Simulation summary

## InGaZnO4 quenched into the amorphous state at 270 K ps⁻¹, Zn atom (neighbours O at 1.91, 1.95 and 2.00 Å; H at 1.69 Å; nearest metal Zn at 3.02 Å; 1.69 Å from the defect) at an O vacancy holding one H (charge -1; as H on metal; the missing O was bonded to 2 In and 2 Zn; nearest metals Zn at 1.7 Å, Zn at 1.9 Å, In at 2.7 Å, In at 2.7 Å and Ga at 3.2 Å)
r²SCAN results
remark: not checked against measurements; a learned potential made the glass; metals trap two of the electrons, and in HSE06 such forms are almost never as stable as charge +1; includes a lasting rearrangement of the glass; without the cell's charged background, about 0.2 eV higher per unit of positive charge; with the core hole its sign may differ
initial-state Zn 1s core-level binding energy shift relative to the Zn average in the defect-free film: 0.45 eV
defect-induced initial-state shift in the Zn 1s binding energy of the same atom: 0.98 eV